DFT results

When bond scission in Ta(CH3O)(NH3)* to give Ta(NH3)* and CH3O* on the N-terminated ε-TaN(10-11) slab is calculated with r2SCAN+rVV10//rev-vdW-DF2 (remark: the same calculation in rev-vdW-DF2 missed its lab check), the E_a from the adsorbed reactant is 1.07 eV.
When an O atom (bonded to 3 In; 3.35 Å from the defect) at an O vacancy holding one H (charge -1; as H on metal; the missing O was bonded to 3 In and 1 Ga; nearest metals In at 1.6 Å, In at 1.7 Å, In at 2.5 Å, In at 3.3 Å and In at 3.4 Å) in amorphous In-Ga-Zn-O (In:Ga:Zn = 4:1:1) is calculated with LAK on r2SCAN geometries (remark: such values missed their lab check; a learned potential made the glass; it may ionize in a larger cell; metals trap two of the electrons, and in HSE06 such forms are almost never as stable as charge +1), the C_Q(¹⁷O) is 4.76 MHz.
When an ordered monolayer of the phosphonic acid C10H6F17O3P (R-PO(OH)2 → RPO3H* + H*, R = 1H,1H,2H,2H-perfluorodecyl, H* on a surface anion) on bare (-111)-oriented monoclinic HfO2 surface is calculated with BEEF-vdW on rev-vdW-DF2 geometries (remark: this kind of calculation missed its lab check; at one density or more, protons moved, so the layer isn't quite the equation's product), the packing density with the lower energy per molecule (2.29 vs. 3.44) is 2.29 molecules/nm².
When the reaction 5 Al(C2H5)3(g) + TiI4(g) → TiAl(s) + 4 Al(C2H5)2I(g) + 7 C2H2(g) + 21/2 H2(g) is calculated with CCSD(T) with measured sublimation enthalpies and rev-vdW-DF2's formation energy of the solid, the enthalpy change of the reaction at 298 K is 16.89 eV.
We ran HSE06 on r2SCAN geometries on a Zn atom (bonded to 4 O; 2.47 Å from the defect) at an O vacancy holding one H (charge +1; as H on metal; the missing O was bonded to 2 In, 1 Ga and 1 Zn; nearest metals Ga at 1.9 Å, Zn at 2.5 Å, In at 2.7 Å, In at 3.1 Å and In at 3.6 Å) in amorphous In-Ga-Zn-O (In:Ga:Zn = 3:2:1) (remark: such values missed their lab check; a learned potential made the glass) and found that its zinc-67 quadrupolar coupling C_Q is 34.4 MHz.
We ran B3LYP-D4/C-PCM on the first transition state in the aqueous cleavage of the Si-N bond of Si(NH2)2F-NH2 (a cluster model of silicon nitride) by H3PO4 (3 further explicit waters, etchant at 1 mol/L, associative path; at this point: Si-O forms) and found that its Si-N bond distance (bond to the leaving group) is 1.836 Å, its absolute value of the imaginary frequency is 37 cm^-1, its length of the forming Si–O bond is 3.056 Å and its attack angle relative to the bond to the leaving group is 84 degrees.
When one H2 molecule in a-InGaZnO4 (at the bottleneck of one simulation cell, in a ring of 2 Ga, 1 In, 1 Zn and 4 O atoms, centered 1.75 Å from the nearest atom of the unperturbed glass, shortest contact H–O 1.88 Å) is calculated with r2SCAN+rVV10 (remark: not checked against measurements; a learned potential made the glass; for the intact gas, which may also react with the glass; a lower path may be missing), the activation energy of permeability (peak of the lowest-barrier path across the glass, gas-phase reference) is 1.76 eV, the diffusion barrier (highest point on the lowest-barrier path through the glass, relative to the lowest-energy site) is 1.58 eV and the ZPE correction to the permeation barrier is 0.19 eV.
When V_O point defect at the 180° DW on (010) in o-Hf0.5Zr0.5O2 (Pca2_1) (wall propagation with each O staying in its own cation tetrahedron, tetragonal mode unflipped, zero polar-layer shift, (001)-layered cations, defect charge +1, 3-fold O site at (0.25, 0.75, 0.25) of the nonpolar prototype cell, areal defect density 1/(53 Å²)) is calculated with r2SCAN on r2SCAN+rVV10 geometries (remark: not checked against measurements), the domain-wall propagation barrier in the absence of the defect, at equal wall area is 0.158 eV.
We ran PBEsol ΔSCF on r2SCAN+rVV10 geometries on a surface Co atom (bonded to 7 Si, and to Hf of the adsorbate; 0.6 Å below the adsorbate-free surface's top heavy atom; one of 3 alike) beside intact adsorbed Hf(NMe2)4 on adsorbate-free CoSi2(111) cut to expose an intact Si-Co-Si sandwich layer (adsorbed at an areal density of 0.91/nm²) (remark: its lab check passed, but had no case like this) and found that its Co 2p3/2 CLS relative to the substrate component is -0.16 eV.
When gaseous MnCl(CO)3 (name: tricarbonylchloromanganese) is calculated with ωB97X-D3(BJ), the stockholder (Hirshfeld) charge on Mn is 0.13 e, the stockholder (Hirshfeld) charge on Cl is -0.20 e and the stockholder (Hirshfeld) charge on each carbon monoxide ligand is 0.03 e.
When atomic H adsorbed on Al/Ni-terminated NiAl(110) precovered with 8.5 CH3 per nm² (slab area 0.94 × 10⁻¹⁴ cm² per cell) is calculated with r2SCAN+rVV10//rev-vdW-DF2 (remark: the same calculation in rev-vdW-DF2 missed its lab check on clean surfaces), the E_form (ref. H2(g)) is -0.28 eV and the change in adsorption energy relative to the clean surface (positive = weaker binding) is 0.17 eV.
When the etch step (*O)SiF3 + H2O(g) → *OH + SiF3(OH)(g) (H2O breaking the last Si-O back bond; once the site has reacted with 1 HF) on SiO2(0001) (α-quartz) with a surface hydroxyl density of 9.7 nm⁻² in the form of geminal silanols (periodic surface cell, 1.44 nm² in area) is calculated with r2SCAN+rVV10, the zero-point correction to the activation barrier from the adsorbed state is -0.11 eV, the zero-point energy correction to the transition-state energy, relative to the separated reactants is 0.01 eV, the zero-point vibrational energy correction to the adsorption energy before reaction is 0.11 eV and the ZPE(separated products) − ZPE(separated reactants) is 0.05 eV.
We ran one-shot HSE06 on r2SCAN+rVV10 orbitals and geometries on a Pca2_1 ZrO2 (010) slab in vacuum (8 cation layers) (bulk P along [001], 2 surface oxygen per face per 27 Å² cell replaced, each by 2 fluorine atoms) (remark: not checked against measurements; the k-mesh can miss a band edge) and found that its VBM depth below the mean vacuum level of the two faces is 8.57 eV, its electron affinity averaged over both surfaces is 3.02 eV and its calculated band gap (counting any surface states) is 5.5 eV.
We ran r2SCAN-D4//PBE0-D3(BJ) on the gas-phase reaction SeH(NEt2) → Se + HNEt2 (remark: not checked against measurements) and found that its reaction enthalpy at 298 K is 129.0 kJ/mol.
We ran LAK on r2SCAN geometries on an In atom (neighbours O at 2.15, 2.16, 2.16, 2.28 and 2.35 Å; H at 1.93 Å; nearest metal Ga at 3.14 Å; 1.93 Å from the defect) at an O vacancy holding two H (charge +2; as one H on metal and a hydroxyl; the missing O was bonded to 4 In; nearest metals In at 2.1 Å, In at 2.3 Å, In at 2.6 Å, In at 2.6 Å and In at 3.3 Å) in amorphous In-Ga-Zn-O (In:Ga:Zn = 4:2:3) (remark: such values missed their lab check, which had only other elements; a learned potential made the glass) and found that its indium-115 quadrupolar coupling C_Q is 191 MHz and its quadrupole asymmetry parameter η is 0.87.
When an O atom (neighbours Ga at 1.86 Å (which has 4 O), Zn at 1.89 Å (5 O), Ga at 1.92 Å (3 O), Zn at 2.41 Å (5 O); 2.72 Å from the defect) at an O vacancy (charge +1; the missing O was bonded to 2 Ga and 1 Zn; nearest metals Ga at 1.6 Å, Zn at 2.6 Å, Ga at 2.7 Å, Ga at 2.9 Å and Ga at 3.1 Å) in amorphous In-Ga-Zn oxide (In:Ga:Zn = 1:2:1) is calculated with HSE06 on r2SCAN geometries (remark: a learned potential made the glass; this form is never the stable one in HSE06), the atomic s spin population ρ_s in the PAW sphere is 0.009 electrons and the p contribution to the atom's net spin in its projector augmented-wave (PAW) sphere is 0.052 electrons.
We ran r2SCAN+rVV10 on the ligand transfer O* + Hhfac → O-H* + hfac*, which hands hfac to a top Zn atom (originally bonded to 3 O) on bare wurtzite ZnO(10-10) (1.34 nm² cell) (remark: not checked against measurements) and found that its binding energy of the reactant on the surface before reaction (negative if bound) is -1.41 eV, its ΔE_rxn (separated reactants → product) is -2.47 eV and its reaction energy (from the separated reactants to the product, in the surface's lowest form found) is -2.63 eV.
We ran r2SCAN + T-matrix and Boltzmann transport on interstitial As in C (space group Fd-3m) (charge +2, 1 unpaired electron, no free-carrier scattering, 1e20 defects/cm³, 300 K, relaxation-time approximation) (remark: this method missed its lab check on dopants that give free carriers; leaves out scattering by the defect's spin or reorientation) and found that its frequency below which phonons contribute 50% of κ_L is 4.6 THz and its phonon mean-free-path threshold below which 50% of heat conduction occurs is 900 nm.
We ran r2SCAN+rVV10 on polar orthorhombic (Pca21) HfO2 with Y on 12.5% of the cation sites and compensating vacancies on 3.12% of the O sites (stress-free cell, one SQS of composition Hf28Y4O62, uniform +P to -P reversal, polar ↔ spacer layers) (remark: not checked against measurements) and found that its ferroelectric switching energy barrier is 49.3 meV per formula unit, its ΔE between final and initial polarization states, E_final − E_initial, with dopants kept on their original sites is 41.1 meV per formula unit and its half the switched polarization along c is 43.1 μC/cm2.
We ran transition-state theory on optB88-vdW//r2SCAN+rVV10 on the reaction [C5H6O2]H* + Hf(MeCp)2Me(OMe) → [C5H6O2]Hf(MeCp)2(OMe)* + CH4 (Hf(MeCp)2Me(OMe) = methoxo(methyl)bis(methylcyclopentadienyl)hafnium) at a full inhibitor layer of acetylacetone (enol) (bound by Hacac → C5H7O2* + ½ H2; 2.5 per nm²), less one molecule per cell, on Ru (0001), bare (1.57 nm² slab cell, gas phase at 10 Pa) (remark: not checked against measurements; with estimated vibrations) and found that its log10 k_fwd (k_fwd in s⁻¹, adsorbed reactant) at 250 °C is -2.1.
When HF-covered Si(100), 1.7 molecules/nm² adsorbed on the clean p(2×2) buckled-dimer reconstruction (periodic surface cell, 1.18 nm² in area) is calculated with r2SCAN+rVV10 (remark: from a provisional projection), the arithmetic mean of the F-Si ICOHP over added F atoms bonded to 1 Si is -8.00 eV and the mean ICOBI per F–Si bond, added F with 1 Si neighbours is 0.65.
We ran r2SCAN meta-GGA on NbRh3 (space group Pm-3m) (remark: not checked against measurements) and found that its ρ₀λ figure of merit in the constant-mean-free-path approximation is 9.44 ×10⁻¹⁶ Ω m².
We ran ωB97M-V//ωB97X-D3(BJ) on the gas-phase dissociation Re(NMe2)⁻ → Re + NMe2⁻ (remark: not checked against measurements) and found that its 0 K dissociation energy is 2.35 eV.
When PdTeI (space group P42/mmc) (r2SCAN structure) is calculated with LAK (remark: without dispersion, so weakly bound layers or chains may lie too far apart), the mean Fermi velocity v_F is 9.03 ×10⁵ m/s.